Calculated properties

Calculations on an O vacancy with added Se near the interface of amorphous SiO2 on amorphous InGaZnO4 (model 2) (0.5 Å into the amorphous InGaZnO4 from interface 1) with HISS (remark: one site in one model; shallow levels aren't counted; includes a wider rearrangement of the stack) yield an equilibrium trap charge state with EF at Ev of a-InGaZnO₄ of 2 e and a stable charge state with the Fermi level at the conduction band minimum of a-InGaZnO₄ of 0.00 e.